First-principles data

amorphous Ga-Zn oxide (Ga:Zn = 2:1), O atom (bonded to 2 Ga and 1 Zn; 3.78 Å from the defect) at interstitial H (charge -1; as a hydroxyl; nearest metals Ga at 2.5 Å, Zn at 2.5 Å, Ga at 2.5 Å, Ga at 2.7 Å and Ga at 2.8 Å); r²SCAN (remark: not checked against measurements; a learned potential made the glass; metals trap two of the electrons; without the cell's charged background, about 0.2 eV higher per unit of positive charge; with the core hole its sign may differ); initial-state O 1s core-level binding energy shift relative to the O average in the defect-free film -0.11 eV; initial-state O 1s core-level binding energy shift relative to the same atom in the defect-free structure -0.23 eV
amorphous In-Ga-Zn-O (In:Ga:Zn = 1:3:6), O atom (bonded to 2 Ga and 1 Zn; 3.78 Å from the defect) at an O vacancy (charge +2; the missing O was bonded to 1 In and 3 Zn; nearest metals Zn at 2.0 Å, Zn at 2.0 Å, In at 2.4 Å, Zn at 2.5 Å and Zn at 2.9 Å); r²SCAN (remark: not checked against measurements; a learned potential made the glass; without the cell's charged background, about 0.2 eV higher per unit of positive charge; with the core hole its sign may differ); initial-state O 1s core-level binding energy shift relative to the O average in the defect-free film -0.37 eV; initial-state O 1s core-level binding energy shift relative to the same atom in the defect-free structure -0.19 eV
a-In-Ga-O (cation ratio In:Ga = 3:1), O atom (bonded to 1 In and 2 Ga; 2.75 Å from the defect) at interstitial H (charge -1; as H on metal; nearest metals In at 1.8 Å, In at 2.3 Å, Ga at 2.4 Å, Ga at 2.6 Å and Ga at 2.9 Å); r²SCAN (remark: not checked against measurements; a learned potential made the glass; it may ionize in a larger cell; usually not the lowest form at this charge; without the cell's charged background, about 0.2 eV higher per unit of positive charge; with the core hole its sign may differ); initial-state O 1s core-level binding energy shift relative to the O average in the defect-free film -0.27 eV; initial-state O 1s core-level binding energy shift relative to the same atom in the defect-free structure -0.01 eV
a-In-Zn-O (cation ratio In:Zn = 1:2), O atom (of a hydroxyl; neighbours Zn at 2.01 Å (which has 5 O), In at 2.16 Å (6 O); H at 0.971 Å; 0.97 Å from the defect) at interstitial H (charge -1; as a hydroxyl; nearest metals Zn at 2.2 Å, In at 2.5 Å, Zn at 2.5 Å, Zn at 2.6 Å and Zn at 2.7 Å); r²SCAN (remark: not checked against measurements; a learned potential made the glass; it may ionize in a larger cell; metals trap two of the electrons, and in HSE06 such forms are almost never as stable as charge +1; includes a lasting rearrangement of the glass; without the cell's charged background, about 0.2 eV higher per unit of positive charge; with the core hole its sign may differ); initial-state O 1s core-level binding energy shift relative to the O average in the defect-free film 0.08 eV; initial-state O 1s core-level binding energy shift relative to the same atom in the defect-free structure -0.21 eV
a-In-Ga-O (cation ratio In:Ga = 1:5), O atom (bonded to 3 Ga; 3.81 Å from the defect) at interstitial H (charge +1; as a hydroxyl; nearest metals Ga at 2.5 Å, Ga at 2.6 Å, In at 2.8 Å, Ga at 2.8 Å and Ga at 2.8 Å); r²SCAN (remark: not checked against measurements; a learned potential made the glass; includes a lasting rearrangement of the glass; without the cell's charged background, about 0.2 eV higher per unit of positive charge; with the core hole its sign may differ); initial-state O 1s core-level binding energy shift relative to the O average in the defect-free film 0.50 eV; initial-state O 1s core-level binding energy shift relative to the same atom in the defect-free structure -0.01 eV
a-In-Ga-O (cation ratio In:Ga = 1:2), O atom (bonded to 2 In and 2 Ga; 2.74 Å from the defect) at interstitial H (charge -1; as H on metal; nearest metals In at 1.8 Å, Ga at 2.3 Å, Ga at 2.5 Å, In at 3.0 Å and In at 3.1 Å); r²SCAN (remark: not checked against measurements; a learned potential made the glass; usually not the lowest form at this charge; without the cell's charged background, about 0.2 eV higher per unit of positive charge; with the core hole its sign may differ); initial-state O 1s core-level binding energy shift relative to the O average in the defect-free film 0.27 eV; initial-state O 1s core-level binding energy shift relative to the same atom in the defect-free structure -0.06 eV
non-crystalline Ga2O3, O atom (bonded to 3 Ga; 3.35 Å from the defect) at interstitial H (charge -1; as a hydroxyl; nearest metals Ga at 2.4 Å, Ga at 2.5 Å, Ga at 2.7 Å, Ga at 3.3 Å and Ga at 3.3 Å); r²SCAN (remark: not checked against measurements; a learned potential made the glass; metals trap two of the electrons; includes a lasting rearrangement of the glass; without the cell's charged background, about 0.2 eV higher per unit of positive charge; with the core hole its sign may differ); initial-state O 1s core-level binding energy shift relative to the O average in the defect-free film -0.51 eV; initial-state O 1s core-level binding energy shift relative to the same atom in the defect-free structure -0.09 eV
a-Ga-Zn-O (cation ratio Ga:Zn = 1:2), O atom (bonded to 2 Ga and 1 Zn; 2.87 Å from the defect) at an O vacancy holding two H (charge 0; as two H on metals; the missing O was bonded to 1 Ga and 3 Zn; nearest metals Zn at 2.0 Å, Ga at 2.2 Å, Zn at 2.3 Å, Zn at 2.3 Å and Ga at 3.3 Å); r²SCAN (remark: not checked against measurements; a learned potential made the glass; with the core hole its sign may differ); initial-state O 1s core-level binding energy shift relative to the O average in the defect-free film -0.05 eV; initial-state O 1s core-level binding energy shift relative to the same atom in the defect-free structure -0.15 eV
a-Ga-Zn-O (cation ratio Ga:Zn = 1:5), O atom (bonded to 1 Ga and 3 Zn; 3.93 Å from the defect) at interstitial H (charge -1; as a hydroxyl; nearest metals Zn at 2.3 Å, Zn at 2.3 Å, Zn at 2.4 Å, Zn at 2.4 Å and Zn at 2.5 Å); r²SCAN (remark: not checked against measurements; a learned potential made the glass; it may ionize in a larger cell; metals trap two of the electrons, and in HSE06 such forms are almost never as stable as charge +1; includes a lasting rearrangement of the glass; without the cell's charged background, about 0.2 eV higher per unit of positive charge; with the core hole its sign may differ); initial-state O 1s core-level binding energy shift relative to the O average in the defect-free film -0.05 eV; initial-state O 1s core-level binding energy shift relative to the same atom in the defect-free structure -0.10 eV
amorphous In-Ga-Zn-O (In:Ga:Zn = 3:2:1), O atom (bonded to 2 In and 1 Ga; 2.39 Å from the defect) at an O vacancy (charge 0; the missing O was bonded to 3 In; nearest metals In at 1.9 Å, In at 1.9 Å, In at 2.5 Å, In at 3.0 Å and Ga at 3.4 Å); r²SCAN (remark: not checked against measurements; a learned potential made the glass; with the core hole its sign may differ); initial-state O 1s core-level binding energy shift relative to the O average in the defect-free film 0.01 eV; initial-state O 1s core-level binding energy shift relative to the same atom in the defect-free structure 0.03 eV
amorphous In-Ga-Zn-O (In:Ga:Zn = 1:2:1), O atom (bonded to 1 Ga and 3 Zn; 3.49 Å from the defect) at an O vacancy (charge +2; the missing O was bonded to 2 Ga and 2 Zn; nearest metals Ga at 2.1 Å, Zn at 2.2 Å, Zn at 2.5 Å, Ga at 2.6 Å and Ga at 3.4 Å); r²SCAN (remark: not checked against measurements; a learned potential made the glass; without the cell's charged background, about 0.2 eV higher per unit of positive charge; with the core hole its sign may differ); initial-state O 1s core-level binding energy shift relative to the O average in the defect-free film 0.45 eV; initial-state O 1s core-level binding energy shift relative to the same atom in the defect-free structure 0.05 eV
amorphous In-Ga-Zn-O (In:Ga:Zn = 2:3:1), O atom (bonded to 1 In, 1 Ga and 1 Zn; 3.46 Å from the defect) at an O vacancy (charge 0; the missing O was bonded to 2 Ga and 1 Zn; nearest metals Ga at 1.5 Å, Zn at 1.8 Å, In at 2.5 Å, Ga at 3.0 Å and Zn at 3.2 Å); r²SCAN (remark: not checked against measurements; a learned potential made the glass; with the core hole its sign may differ); initial-state O 1s core-level binding energy shift relative to the O average in the defect-free film -0.35 eV; initial-state O 1s core-level binding energy shift relative to the same atom in the defect-free structure -0.12 eV